DFT results

Q: What does HISS give for a Li substitutional on Hf in monoclinic HfO2 (spin-polarized, total moment 2 μB at charge state +1 and 1 μB at charge state 0) (remark: the same atoms are lower as another defect)?
A: The configuration coordinate displacement ΔQ for the +1/0 transition is 2.95 amu^½ Å and the maximum ionic displacement between the +1 and 0 charge states is 0.46 angstrom.

Task: estimate the a mean-field microkinetic model on rev-vdW-DF2 (worse than guessing on published processes) result for three-step thermal ALD of Mo3Si with MoOCl4, Si2Cl6 and H2 pulses, in that order, on Si-terminated Mo3Si(110) (doses: 10 Pa for 2 s then 100 Pa for 10 s then 100 Pa for 10 s, with 5 s purges) (remark: this model missed its lab check; some by-products' volatility is assumed; saturation is unsure, as dense layers rebuild the surface; no growth of Mo3Si, with solid SiO2 favoured; that may be false, as this functional puts deposition too far uphill).
Answer: net Mo loading per cycle at T = 100 °C 0.00 atoms/nm² and net Si loading per cycle at T = 100 °C 0.00 atoms/nm²

Q: What does r2SCAN+rVV10 give for wurtzite GaN containing 8.33 at.% scandium relative to total cations (uniform switching path through layered-hexagonal, (0001) film, ε_biax = -2%, one quasirandom Ga44Sc4N48 cell)?
A: The P_s along c (ΔP/2) is 139.0 μC cm⁻², the mean anion displacement relative to the cations is 1.340 angstrom and the Z* of an anion averaged over its travel is -2.91 e.

Q: What does ωB97M-V//PBE0-D3(BJ) give for gaseous Ir(MeCp)(cod) (cod: 1,5-cyclooctadiene)?
A: The ground-spin-state multiplicity is 1.

Task: estimate the scalar-relativistic MP2 result for the Li–In pair (neutral atoms, isolated) (lowest electronic state found, relative to the separated-atom limit) (remark: not checked against measurements).
Answer: E_int at R = 2.4 Å -0.463 eV

Task: estimate the B2GP-PLYP-D3(BJ)//ωB97X-D3(BJ) result for SiF2ClI → SiF2Cl + I (gas phase) (remark: not checked against measurements).
Answer: bond strength (BDE, 0 K) 3.26 eV

Task: estimate the HSE06 ΔSCF on r2SCAN+rVV10 geometries result for an O atom (in C4H9AlO; bonded to C and Al; accepting an H bond from O) of the adsorbed product of the step O-AlMe(OiPr)* + H → O-AlMe(OCMe2)* + H2 (earlier: AlMe2(OiPr) monomer binds at O-H and loses Me as CH4) on α-cristobalite SiO2(101) with 4.9 Q³ silanols/nm² (adsorbate coverage of 0.61 per nm²) (remark: its lab check passed, but had no case like this; the product may have lower forms).
Answer: E_B(O 1s) (adsorbate-free surface E_vac = 0, calibrated to one experimental line) 537.04 eV and O 1s CLS relative to the substrate component -0.91 eV

Q: What does PBE0-D3(BJ)//ωB97X-D3(BJ) give for the gas-phase dissociative electron attachment e⁻ + InMe3(NMe3) → InMe3⁻ + NMe3 (remark: not checked against measurements)?
A: The 0 K thermochemical threshold energy is 0.53 eV.

Task: estimate the HSE06 result for O interstitial near the amorphous HfO2/amorphous SiO2 interface (1.8 Å into the amorphous HfO2 from interface 2, bonded to 4 Hf at charge +2, bonded to 2 Hf + 1 Si at charge -2) (remark: one site in one model; a metastable level; includes a wider rearrangement of the stack; the defect moves or rebonds away from this site; not converged with the cell's size; its depth differs with its charge; this method missed its lab check; includes rebonding).
Answer: vertical CTL (-1 → -2) referenced to the VBM of a-HfO2 3.50 eV, relaxation energy after the vertical transition from charge -1 to -2 2.42 eV and configuration coordinate displacement ΔQ for the -1/-2 transition 29.6 amu^½ Å

Task: estimate the r2SCAN result for an O atom (bonded to 3 Ga; 3.58 Å from the defect) at an O vacancy holding one H (charge -1; as H on metal; the missing O was bonded to 2 In and 2 Zn; nearest metals In at 1.3 Å, In at 1.7 Å, In at 2.8 Å, Zn at 3.8 Å and Ga at 3.8 Å) in amorphous indium gallium zinc oxide with an atomic ratio of In:Ga:Zn = 3:1:2 (remark: not checked against measurements; a learned potential made the glass; metals trap two of the electrons, and in HSE06 such forms are almost never as stable as charge +1; without the cell's charged background, about 0.2 eV higher per unit of positive charge; with the core hole its sign may differ).
Answer: O 1s XPS binding energy shift (initial-state approximation) referenced to the mean of all O sites in the defect-free film 0.79 eV and initial-state oxygen 1s core-electron binding energy minus that of the same atom without the defect -0.03 eV

Q: What does r2SCAN give for a Ga atom (bonded to 4 O; 3.12 Å from the defect) at interstitial H (charge -1; as H on metal; nearest metals Zn at 1.6 Å, Ga at 2.6 Å, Ga at 2.7 Å, Ga at 3.1 Å and Ga at 3.1 Å) in amorphous In-Ga-Zn oxide (In:Ga:Zn = 2:3:1) (remark: such values missed their lab check; a learned potential made the glass; usually not the lowest form at this charge)?
A: The ⁷¹Ga NMR quadrupolar coupling parameter C_Q is -19.8 MHz and the asymmetry parameter η of the electric field gradient tensor is 0.81.

Task: estimate the r2SCAN+rVV10 result for one Fe atom on a perfect, vacancy-free 1H-WS2 ML sheet (freestanding) (as adsorbed).
Answer: Bader charge on the Fe atom 0.66 e, Hirshfeld spin moment of Fe 2.28 μ_B, total spin magnetic moment 2 μ_B, minimum Fe–S separation 2.14 angstrom and minimum Fe–W separation 2.54 angstrom

Task: estimate the detailed balance with unit sticking on rev-vdW-DF2 result for surface-bound SiH2I2 on (210)-oriented HfSi (silicon termination, axial lengths b < c < a) (remark: this method missed its lab check on binding energies; some starts fell apart, so it may be short-lived).
Answer: log₁₀ of the desorption rate coefficient in s⁻¹ at 200 °C -4.5, log₁₀ of the desorption rate coefficient in s⁻¹ at 300 °C -0.7 and log₁₀ of the desorption rate coefficient in s⁻¹ at 400 °C 1.9

Task: estimate the dielectric-dependent range-separated hybrid r2SCAN result for free-standing monolayer 1T-PtSe2.
Answer: theoretical VBM–CBM gap 2.47 eV

Q: What does ωB97M-V/SMD//B3LYP-D4 give for the first intermediate in silicon nitride etching by aqueous H3PO4, modeled as Si-N cleavage in the Si(NH2)3-NHSiH3 cluster (3 further explicit waters, etchant at 1 mol/L, associative path; at this point: adduct)?
A: The Wiberg bond index of the Si–N bond to the leaving group is 0.73, the central Si atomic charge (IAO) is 1.71 e, the IAO charge on the leaving N is -1.18 e and the Wiberg bond order of the new Si–O bond is 0.48.

Q: What does optB88-vdW//rev-vdW-DF2 give for amidine formation on Cu(111) via Me-amd(ad) + CH3CH2OH(ad) → HMe-amd(ad) + CH3CH2O(ad) (HMe-amd: N,N'-dimethylacetamidine, Me-amd: N,N'-dimethylacetamidinate) (remark: the same calculation in rev-vdW-DF2 missed its lab check; the top lies below the separated reactants or products)?
A: The barrier height from the separately adsorbed reactants is -0.01 eV.

Task: estimate the r2SCAN+rVV10 result for Ce-substituted Pca2₁ Hf0.5Zr0.5O2, 6.25% of cation sites (lattice-matched to the polar phase's (111) plane under -3% biaxial strain, own minimum-energy orientation, cation disorder from a single Hf15Zr15Ce2O64 SQS).
Answer: effective number of nearest neighbors of Ce 6.7, mean bond length around Ce 2.245 angstrom, effective number of nearest neighbors of Hf 6.7, mean bond length around Hf 2.112 angstrom, effective number of nearest neighbors of Zr 6.8 and mean bond length around Zr 2.125 angstrom

Task: estimate the PBEsol on rescaled r2SCAN geometries result for a freestanding (111) thin film (t = 0.4 nm) of ZrN (Fm-3m) (3 atomic planes thick, zirconium outermost on each side).
Answer: density of states at the Fermi level 0.979 states/(eV atom)

Task: estimate the r2SCAN+rVV10 result for an inhibitor layer of butyltrihydroxysilane (bound by Si(nBu)(OH)3 → SiC4H11O3* + ½ H2) on bare TiN(100) (1.78 nm² cell, 0.6 molecules per nm²) (remark: its electronic state is in doubt).
Answer: electron work function 2.88 eV

Q: What does r2SCAN + Boltzmann transport with a constant mean free path give for NaCl-type LaTe (cell and coordinates from the r²SCAN meta-GGA) (remark: this method missed its lab check; without dispersion, so weakly bound layers or chains may lie too far apart)?
A: The weak-field ordinary Hall coefficient at 295 K is -3.29 ×10⁻¹⁰ m³/C.

Q: What does HSE06 give for La,Ce-codoped t-Hf0.5Zr0.5O2 (P42/nmc) with 6.25% La and 3.12% Ce on the cation sublattice and 1.56% of O sites vacant for charge compensation (cell and ions relaxed to zero stress, single Zr15Hf14La2CeO63 SQS cell) (remark: the same calculation in r2SCAN+rVV10 missed its lab check)?
A: The tr(ε^S)/3 (static, relative) is 50.9, the lowest eigenvalue of the clamped static dielectric tensor is 23.0, the intermediate principal static dielectric constant (strain-clamped) is 53.1 and the largest principal static dielectric constant at fixed strain is 76.5.

Task: estimate the r2SCAN + Boltzmann transport with a constant relaxation time result for Zr2Rh (I4/mcm) (cell and coordinates from the r²SCAN meta-GGA) (remark: this method missed its lab check on Hall coefficients for a constant mean free path; the lattice has imaginary phonons at 295 K in one or more functionals).
Answer: ordinary Hall coefficient R_0 at 295 K in a weak field parallel to a (negative for electron-like carriers) 1.63 ×10⁻¹⁰ m³/C, initial slope dρ_H/dB of the ordinary Hall resistivity at 295 K for B ∥ c (negative if electron-like) -2.61 ×10⁻¹⁰ m³/C and low-field ordinary Hall constant at 295 K, averaged over field directions (positive if hole-like) 0.220 ×10⁻¹⁰ m³/C

Task: estimate the r2SCAN ΔSCF on r2SCAN+rVV10 geometries result for a Mg atom (bonded to 5 O of the surface) of the adsorbed product of the step O-H* + O-Mg(C5H5)* → (O)2Mg* + CpH (earlier: MgCp2 binds at O-H and loses Cp as CpH) on a-InGaZnO4 functionalized with OH at 6.9 groups/nm² (adsorbate coverage of 0.86 per nm²) (remark: its lab check passed, but had no case like this; one small patch, and a learned potential made the glass; the surface is metastable, as it has a lower form; its calibration, in a metal, may not carry over; the product may have lower forms).
Answer: E_B(Mg 2p3/2) (adsorbate-free surface E_vac = 0, calibrated to one experimental line) 55.17 eV

Q: What does r2SCAN give for interstitial H in a non-crystalline In-Ga-Zn mixed oxide (In:Ga:Zn = 1:3:2 by moles of metal) (+1 charge, hydroxyl H on an O linked to Ga at 2.05 Å and In at 2.28, 2.34 Å, next O at 1.78 Å from H) (remark: a learned potential made the glass; this method's wavenumbers just missed their lab check)?
A: The O-H stretching vibration wavenumber without anharmonic correction is 3228 cm⁻¹, the d_O-H is 0.991 angstrom and the Bader charge on H is 0.61 e.